Calculated properties

crystal, symmetry, system, functional, remark, total energy with respect to the Amm2-ordered phase [meV atom⁻¹]
CaY2Au2AgIn3, "Imm2, orthorhombic", -, hybrid DFT (HSE06), doubtful: it includes the strain energy of another functional's geometry, -3.217
InGaB2P4, "P1, triclinic", -, WC, doubtful: it includes the strain energy of another functional's geometry, -6.909
Ni2BC, "P-1, triclinic", -, PET-OMat-S (machine-learned potential), -, -24.23
GaAl3P2As2, "C2, monoclinic", -, GFN1-xTB (tight binding), -, 0.270
GeSn3TeSe3, "Imma, orthorhombic", "Imma ordering, 50% unlike pairs", DFT (PBEsol), "doubtful: the cells may differ in a second way, such as a distortion that only some of them made, so their differences needn't come from the stated change", 17.55
Nb4Mo2Si3Ge, Immm, -, hybrid DFT (HSE06), doubtful: it includes the strain energy of another functional's geometry, -0.690
Y2FeCoGe4, "P1, triclinic", -, hybrid DFT (HSE06), doubtful: it includes the strain energy of another functional's geometry, -24.65
NaLi2Ba3SbBi2, "Cm, monoclinic", -, vdW-DF, doubtful: it includes the strain energy of another functional's geometry, 2.042
Yb3Ag2HgGe3, "Ima2, orthorhombic", -, hybrid DFT (HSE06), doubtful: it includes the strain energy of another functional's geometry, 3.283
Cd2HgZnSe4, Pm, -, PET-OMat-S (machine-learned potential), -, -1.953
BaSrZr2O6, "P4/mmm, tetragonal", -, revTPSS, doubtful: it includes the strain energy of another functional's geometry, 1.190
Cd2Hg2SeTe3, "Ima2, orthorhombic", -, revPBE0, doubtful: it includes the strain energy of another functional's geometry, 8.124
B2PN, "Cmm2, orthorhombic", "Pmm2 ordering, 67% unlike pairs", hybrid DFT (HSE06), doubtful: it includes the strain energy of another functional's geometry, 6.130
PbSnTe2, P1, -, hybrid DFT (HSE06), doubtful: it includes the strain energy of another functional's geometry, -0.402
SrLaAgZn, "Cm, monoclinic", -, r2SCAN+SOC, doubtful: it includes the strain energy of another functional's geometry, -3.138
Ti3Ir2NiIn2Si, "Amm2, orthorhombic", "Pm ordering, 55% unlike pairs", SevenNet-0 (machine-learned potential), doubtful: a label or description may not fit the structure that was computed, 39.27